Q: What does r2SCAN+rVV10 give for a single Zn adatom on Si(111), with one CH3 on each top Si atom (unreacted with the surface) (remark: this method missed its lab check)?
A: The binding energy against the free atom (positive if bound) is 0.11 eV.

Q: What does GGA-PBEsol give for an individual manganese adatom on the surface of monolayer 1T-SnS2 (adsorbate–surface reactions permitted) (remark: the same calculation in r2SCAN+rVV10 missed its lab check; it reacts with the surface, and a lower structure may well be missing)?
A: The binding energy against the free atom (positive if bound) is 3.92 eV.

Q: What does GGA-PBEsol give for Fe_1 on clean RuO2(110) (unreacted with the surface) (remark: the same calculation in r2SCAN+rVV10 missed its lab check; the slab's magnetism may be an artefact)?
A: The binding energy against the free atom (positive if bound) is 4.30 eV.

Task: estimate the GGA-PBEsol result for a single Au adatom on bare rutile TiO2(110) (unreacted with the surface) (remark: the same calculation in r2SCAN+rVV10 missed its lab check; depends on the slab's thickness).
Answer: binding energy against the free atom (positive if bound) 0.82 eV

Q: What does GGA-PBEsol give for a single niobium adatom on the clean tantalum-terminated (0001) surface of θ-TaN (unreacted with the surface) (remark: the same calculation in r2SCAN+rVV10 missed its lab check; the program warned about an electronic state)?
A: The binding energy against the free atom (positive if bound) is 6.60 eV.

Q: What does rev-vdW-DF2 give for a single Zn adatom on hydroxylated α-Al2O3(0001), with 15.3 bridging OH per nm² (unreacted with the surface) (remark: the same calculation in r2SCAN+rVV10 missed its lab check)?
A: The binding energy against the free atom (positive if bound) is 0.18 eV.

Q: What does r2SCAN+rVV10 give for Pd_1 on clean ZrN(100) (unreacted with the surface) (remark: this method missed its lab check)?
A: The binding energy against the free atom (positive if bound) is 3.47 eV.